Computed values

triclinic AlPSSe3 [P1], substitutional Br impurity at the S site (Br_S), 1 out of 8
functional: r²SCAN+D4
total spin magnetic moment of the cell: 1 μ_B
largest single-site spin moment (m_max): 0.264 μ_B

HfZrTiS6, Cl substituting for S (next to 2 Hf and 1 Zr) in a sheet, 5.56% Cl
functional: HSE06
total spin magnetic moment of the cell: 1 μ_B

cubic LuF3 [Pm-3m], substitutional O impurity at the F site (O_F), 1 out of 24
functional: PBEsol
total spin magnetic moment of the cell: 1 μ_B
largest single-site spin moment (m_max): 0.792 μ_B

tetragonal MoOBr4 [I4], substitutional F impurity at the O site (F_O), 1 out of 5
functional: rVV10
remark: doubtful: the moment doesn't fit the electron count, so bands are partly filled on this k-mesh
total spin magnetic moment of the cell: 0.795 μ_B
largest single-site spin moment (m_max): 0.180 μ_B